According to vdW-DF-cx, Zr3Ni2Cu (P4/mmm, No. 123) has a calculated E_gap of 0.00 eV. At the BEEF-vdW level, CuCoSnTe4 (Imma, No. 74) shows a calculated E_gap of 0.00 eV. At the LDA level, MnCoZn2 (I4/mmm, No. 139) (9 GPa) shows a calculated E_gap of 0.00 eV. According to r2SCAN0, SnGe2C3Si2 (P1, No. 1) (ε_biax = -1.2% in the (001) plane) has a calculated E_gap of 1.42 eV. According to HSE06, NbRuCo (P63/mmc, No. 194) has a calculated E_gap of 0.00 eV. According to r²SCAN, NaLi2AcP2 (P-3m1, No. 164) has a calculated E_gap of 1.21 eV. According to HSEsol, D8m pentatungsten trisilicide has a calculated E_gap of 0.00 eV. As measured, it has a band gap of 0 eV (a metal, no gap). According to HISS, RbErS2 (P63/mmc, No. 194) (lattice fixed to that of CsErS2) has a calculated E_gap of 3.68 eV. According to HSE06, Ag3TlGa2Se6 (I-4) has a calculated E_gap of 0.83 eV. According to PBEsol, silicon carbide (SiC) (P3m1, No. 156) has a calculated E_gap of 0.00 eV. As measured, SiC (phase not stated) has a band gap of 3.0 eV (indirect). According to B3PW91, Cu2CdSnSeS3 (P1, No. 1) has a calculated E_gap of 1.22 eV. At the GW (G0W0 from r2SCAN) level, Ca3ZnTaNbO9 (P3m1, No. 156) shows a calculated E_gap of 5.14 eV. At the vdW-DF-C09 level, YNaSn2S4 (P2/m, No. 10) (lattice fixed to that of YAgSn2S4) shows a calculated E_gap of 0.69 eV. At the TPSS level, SrAg2Al3 (P6/mmm, No. 191) shows a calculated E_gap of 0.00 eV. According to r²SCAN, ordered BiSbSe0.5Te2.5 (Cm, No. 8) (+1.5% shear, axes [100] and [010]) has a calculated E_gap of 0.45 eV. According to PBEsol, Nb2TiMo (P4/mmm, No. 123) (+1% [001] uniaxial strain) has a calculated E_gap of 0.00 eV.